Compound, Symmetry, System, Functional, Electronic density of states near the Fermi level (within about 0.4 eV) [states/eV per atom]
Sc5SiS5, C2/m, "neutral sulfur-on-silicon antisite (S_Si), 44-atom supercell", r²SCAN, 0.270
Ba2CaPt7B2, C2/m, "neutral boron vacancy (V_B), 36-atom supercell", r²SCAN, 0.298